First-principles data

monoclinic C6H8N2 (P21/c)
functional: DD-r2SCANH
theoretical minimum direct band gap: 6.340 eV

rhombohedral Y3ScO6 (R-3), +4.5% [0001] uniaxial strain, lateral dimensions fixed
functional: HSE06 hybrid DFT
theoretical minimum direct band gap: 5.885 eV
ΔE vs. the undeformed cell: 17.45 meV/atom
uniaxial stress (+ tensile, − compressive): 8.960 GPa

rhombohedral VS2H (R3m), keeping the TaS2H lattice
functional: HSE12s+SOC
theoretical minimum direct band gap: 1.740 eV

monoclinic C2I4O2Pt2 (C2/c), 2 GPa
functional: r2SCAN+rVV10
theoretical minimum direct band gap: 1.743 eV

rhombohedral K3TeO3F3 (R3), under biaxial strain of -1.5% in the (0001) plane
functional: HSE06 hybrid DFT
theoretical minimum direct band gap: 4.782 eV
ΔE vs. the undeformed cell: 1.930 meV/atom
average in-plane stress (σxx + σyy)/2 (tensile > 0): -1.042 GPa

orthorhombic InSeCl (Pmmn), keeping the ScSeCl lattice
functional: rev-vdW-DF2
theoretical minimum direct band gap: 0.400 eV

orthorhombic GaBN2 (Aem2)
functional: GW (G₀W₀@PBE)
theoretical minimum direct band gap: 4.570 eV

trigonal PbCd2SeTe2 (P3m1)
functional: HSE06 hybrid DFT
theoretical minimum direct band gap: 1.626 eV

monoclinic C2Br4 (P21/c), 2 GPa
functional: B1WC
theoretical minimum direct band gap: 4.495 eV

hexagonal BaPdO3 (P63/mmc)
functional: SCAN
theoretical minimum direct band gap: 2.140 eV

Ga2TeSe2 (P1), -2.4% biaxial strain in the (001) plane
functional: GLLB-SC
theoretical minimum direct band gap: 2.047 eV

hexagonal CaO (P63mc)
functional: HSE06 hybrid DFT
theoretical minimum direct band gap: 5.160 eV
median energy of optical excitations: 9.491 eV
experimental value: CaO (NaCl type, Fm-3m): smallest direct gap 6.88 eV (single crystal, 2 K, direct gap at X point)